According to DFT (r2SCAN), Sc2Rh2Zn (C2/c) has an imaginary dielectric function ε2 (interband only) at 3 eV of 18 and an imaginary dielectric function ε2 (interband only) at 5 eV of 8.2. According to DFT (r2SCAN), intermetallic Ba2Ag4Zn3Al (P-4m2, no. 115) has an imaginary dielectric function ε2 (interband only) at 0.5 eV of 91, an imaginary dielectric function ε2 (interband only) at 0.75 eV of 55, an imaginary dielectric function ε2 (interband only) at 1 eV of 40, an imaginary dielectric function ε2 (interband only) at 1.25 eV of 31, an imaginary dielectric function ε2 (interband only) at 1.5 eV of 27 and an imaginary dielectric function ε2 (interband only) at 2 eV of 17. According to DFT (r2SCAN), the zirconium copper oxide Zr3CuO (Cmcm, no. 63) has an imaginary dielectric function ε2 (interband only) at 3 eV of 11 and an imaginary dielectric function ε2 (interband only) at 5 eV of 8.1. At the DFT (r2SCAN) level, intermetallic Sr2Pt3Ga4Al (P-4m2, no. 115) shows an imaginary dielectric function ε2 (interband only) at 3 eV of 6.7 and an imaginary dielectric function ε2 (interband only) at 5 eV of 5.9. At the DFT (r2SCAN) level, the scandium iridium carbide Sc2Ir6C (Fm-3m, no. 225) shows an imaginary dielectric function ε2 (interband only) at 0.5 eV of 13, an imaginary dielectric function ε2 (interband only) at 0.75 eV of 27, an imaginary dielectric function ε2 (interband only) at 1 eV of 27, an imaginary dielectric function ε2 (interband only) at 1.25 eV of 28, an imaginary dielectric function ε2 (interband only) at 1.5 eV of 19 and an imaginary dielectric function ε2 (interband only) at 2 eV of 21. According to DFT (r2SCAN), intermetallic V5W11 (P4/mmm, no. 123) has an imaginary dielectric function ε2 (interband only) at 0.5 eV of 43, an imaginary dielectric function ε2 (interband only) at 0.75 eV of 32, an imaginary dielectric function ε2 (interband only) at 1 eV of 32, an imaginary dielectric function ε2 (interband only) at 1.25 eV of 34, an imaginary dielectric function ε2 (interband only) at 1.5 eV of 30 and an imaginary dielectric function ε2 (interband only) at 2 eV of 24. According to DFT (r2SCAN), the scandium copper arsenide Sc2CuAs (P21/m, no. 11) has an imaginary dielectric function ε2 (interband only) at 0.5 eV of 45, an imaginary dielectric function ε2 (interband only) at 0.75 eV of 21, an imaginary dielectric function ε2 (interband only) at 1 eV of 14, an imaginary dielectric function ε2 (interband only) at 1.25 eV of 12, an imaginary dielectric function ε2 (interband only) at 1.5 eV of 14 and an imaginary dielectric function ε2 (interband only) at 2 eV of 10. At the r2SCAN+rVV10 level, Y4PtTeSe2 (P2/m) shows an imaginary dielectric function ε2 (interband only) at 0.5 eV of 42, an imaginary dielectric function ε2 (interband only) at 0.75 eV of 28, an imaginary dielectric function ε2 (interband only) at 1 eV of 14, an imaginary dielectric function ε2 (interband only) at 1.25 eV of 8.2, an imaginary dielectric function ε2 (interband only) at 1.5 eV of 5.0 and an imaginary dielectric function ε2 (interband only) at 2 eV of 5.2. At the r2SCAN+rVV10 level, HgIBr3 (C2/m) shows an imaginary dielectric function ε2 (interband only) at 3 eV of 1.8 and an imaginary dielectric function ε2 (interband only) at 5 eV of 1.9. At the DFT (r2SCAN) level, intermetallic Sr3MgZn (Cmcm, no. 63) shows an imaginary dielectric function ε2 (interband only) at 0.5 eV of 69, an imaginary dielectric function ε2 (interband only) at 0.75 eV of 29, an imaginary dielectric function ε2 (interband only) at 1 eV of 18, an imaginary dielectric function ε2 (interband only) at 1.25 eV of 16, an imaginary dielectric function ε2 (interband only) at 1.5 eV of 13 and an imaginary dielectric function ε2 (interband only) at 2 eV of 5.7. At the DFT (r2SCAN) level, intermetallic ScMg3Cu4 (P4/mmm, no. 123) shows an imaginary dielectric function ε2 (interband only) at 0.5 eV of 86, an imaginary dielectric function ε2 (interband only) at 0.75 eV of 61, an imaginary dielectric function ε2 (interband only) at 1 eV of 29, an imaginary dielectric function ε2 (interband only) at 1.25 eV of 17, an imaginary dielectric function ε2 (interband only) at 1.5 eV of 14 and an imaginary dielectric function ε2 (interband only) at 2 eV of 14. According to DFT (r2SCAN), intermetallic BaPt2In2 (P4/nmm, no. 129) has an imaginary dielectric function ε2 (interband only) at 3 eV of 8.0 and an imaginary dielectric function ε2 (interband only) at 5 eV of 5.1. At the DFT (r2SCAN) level, LaCu4AsP2 (P4/nmm) shows an imaginary dielectric function ε2 (interband only) at 3 eV of 18 and an imaginary dielectric function ε2 (interband only) at 5 eV of 7.6. At the DFT (r2SCAN) level, CaCuGaGe2 (I-4m2) shows an imaginary dielectric function ε2 (interband only) at 0.5 eV of 60, an imaginary dielectric function ε2 (interband only) at 0.75 eV of 32, an imaginary dielectric function ε2 (interband only) at 1 eV of 18, an imaginary dielectric function ε2 (interband only) at 1.25 eV of 16, an imaginary dielectric function ε2 (interband only) at 1.5 eV of 19 and an imaginary dielectric function ε2 (interband only) at 2 eV of 21. At the DFT (r2SCAN) level, intermetallic Mg2Ag3Al (Cmcm, no. 63) shows an imaginary dielectric function ε2 (interband only) at 3 eV of 9.5 and an imaginary dielectric function ε2 (interband only) at 5 eV of 2.5. At the DFT (r2SCAN) level, ScCu (Pnma) shows an imaginary dielectric function ε2 (interband only) at 3 eV of 9.2 and an imaginary dielectric function ε2 (interband only) at 5 eV of 7.4. At the DFT (r2SCAN) level, HfZrCTe (R3m, no. 160) shows an imaginary dielectric function ε2 (interband only) at 0.5 eV of 12, an imaginary dielectric function ε2 (interband only) at 0.75 eV of 33, an imaginary dielectric function ε2 (interband only) at 1 eV of 29, an imaginary dielectric function ε2 (interband only) at 1.25 eV of 24, an imaginary dielectric function ε2 (interband only) at 1.5 eV of 19 and an imaginary dielectric function ε2 (interband only) at 2 eV of 14. According to DFT (r2SCAN), intermetallic ZrNbIr6 (P4/mmm, no. 123) has an imaginary dielectric function ε2 (interband only) at 3 eV of 32 and an imaginary dielectric function ε2 (interband only) at 5 eV of 13. According to DFT (r2SCAN), intermetallic BaMgPtAg (R3m, no. 160) has an imaginary dielectric function ε2 (interband only) at 3 eV of 9.5 and an imaginary dielectric function ε2 (interband only) at 5 eV of 3.5. At the DFT (r2SCAN) level, intermetallic NiZnGa4 (P4/mcc, no. 124) shows an imaginary dielectric function ε2 (interband only) at 3 eV of 19 and an imaginary dielectric function ε2 (interband only) at 5 eV of 4.9. According to DFT (r2SCAN), intermetallic Y3Ag2Ga (P4/mmm, no. 123) has an imaginary dielectric function ε2 (interband only) at 0.5 eV of 68, an imaginary dielectric function ε2 (interband only) at 0.75 eV of 48, an imaginary dielectric function ε2 (interband only) at 1 eV of 26, an imaginary dielectric function ε2 (interband only) at 1.25 eV of 22, an imaginary dielectric function ε2 (interband only) at 1.5 eV of 23 and an imaginary dielectric function ε2 (interband only) at 2 eV of 15. According to DFT (r2SCAN), intermetallic Y2MgIr2 (Immm, no. 71) has an imaginary dielectric function ε2 (interband only) at 3 eV of 15 and an imaginary dielectric function ε2 (interband only) at 5 eV of 6.4. At the DFT (r2SCAN) level, Mn3Sn (Pm-3n) shows an imaginary dielectric function ε2 (interband only) at 3 eV of 11 and an imaginary dielectric function ε2 (interband only) at 5 eV of 9.3. According to DFT (r2SCAN), the vanadium molybdenum silicide VMo5Si2 (P-4m2, no. 115) has an imaginary dielectric function ε2 (interband only) at 3 eV of 26 and an imaginary dielectric function ε2 (interband only) at 5 eV of 11.